DFT results

Task: estimate the HSE06 on r²SCAN geometries result for an O atom (neighbours Ga at 1.82 Å (which has 4 O), In at 2.02 Å (5 O), Zn at 2.05 Å (4 O); 2.55 Å from the defect) at interstitial H (charge -1; as H on metal; nearest metals Zn at 1.7 Å, In at 2.0 Å, Zn at 2.1 Å, Ga at 2.7 Å and Ga at 3.4 Å) in amorphous InGaZnO₄ generated with a cooling rate of 270 K/ps (remark: such values missed their lab check; a learned potential made the glass; usually not the lowest form at this charge).
Answer: nuclear quadrupole coupling constant C_Q of ¹⁷O 6.04 MHz and quadrupole asymmetry parameter η 0.27

Task: estimate the DFT-r2SCAN result for an O atom (bonded to 3 In and 1 Ga at 2.10 to 2.41 Å) in amorphous In-Ga-O with In:Ga = 3:1 (undefected host, quenched structure no. 4) (remark: such values missed their lab check; a learned potential made the glass).
Answer: nuclear quadrupole coupling constant C_Q of ¹⁷O 3.83 MHz and quadrupole asymmetry parameter η 0.21

Task: estimate the DFT-r2SCAN result for an O atom (bonded to 2 In and 1 Ga; to 2 In and 2 Ga without the defect; 2.91 Å from the defect) at interstitial H (charge -1; as a hydroxyl; nearest metals In at 2.6 Å, Ga at 2.7 Å, In at 2.8 Å, In at 2.9 Å and In at 2.9 Å) in amorphous oxide with a metal composition of In:Ga:Zn = 2:2:1 (remark: such values missed their lab check; a learned potential made the glass; the structure isn't a minimum in HSE06; metals trap two of the electrons, and in HSE06 such forms are almost never as stable as charge +1; includes a lasting rearrangement of the glass; the sign means little, as η is near 1).
Answer: nuclear quadrupole coupling constant C_Q of ¹⁷O 5.14 MHz and quadrupole asymmetry parameter η 0.90